Calculated properties

1. aqueous [WCl(OH)₅]²⁻ ion, octahedral, triplet: ωB97M-V/SMD//B3LYP-D4 with no outer waters W-Cl bond order (Wiberg) 0.46, lowest W–OH Wiberg bond index 0.57, largest Wiberg index between tungsten and any coordinated OH⁻ 0.63